DFT results

[Bi(NH₂OH)(H₂O)₇]³⁺(aq) (dodecahedral, singlet, ligand bound by 1 O on N, protonated at amine N; ligand, in any protonation state: hydroxylamine) was studied in ωB97M-V/SMD//B3LYP-D4 with no outer waters, where its IAO charge on Bi equals 1.82 e, its IAO fragment charge of the NH₂OH ligand equals 0.24 e, its mean IAO fragment charge per aquo ligand equals 0.13 e and its q_IAO(most positive H) equals 0.436 e. Within ωB97M-V/SMD//B3LYP-D4 with no outer waters, the [BiF₅]²⁻ anion in water (five-coordinate, distorted square pyramid, S = 0) is found to have an IAO charge on Bi of 1.83 e and an average intrinsic atomic orbital (IAO) charge per F ligand of -0.77 e.